DFT results

formula  case  functional  remark  result
Si-O bond breaking by H2PO4⁻ (aqueous, SiO_xN_y cluster model Si(NH2)(OH)2-OSiH3)  explicit solvation by 3 further H2O, 1 mol dm⁻³ etchant, by an associative mechanism  r2SCAN-D4/SMD//B3LYP-D4  this method missed its lab check; the change with temperature is unreliable; probably overstates the barrier, as another protonated group would leave first  per-bond log10 TST rate (rate in s⁻¹) for 1 M etchant at T = 80 °C 2.4; per-bond log10 TST rate (rate in s⁻¹) for 1 M etchant at T = 160 °C 4.2
Ge–Si bond cleavage in GeH2(SiH3)-SiH3 (a cluster model of SiGe) by HF in aqueous solution  1 M etchant, +2 explicit H2O, direct reaction, no adduct formed  LC-ωPBE-D3(BJ)/SMD//B3LYP-D4  this method missed its lab check; the change with temperature is unreliable; ωB97M-V's barriers for Ge and SiGe are far above those from measured etch rates  per-bond log10 TST rate (rate in s⁻¹) for 1 M etchant at T = 80 °C -17.9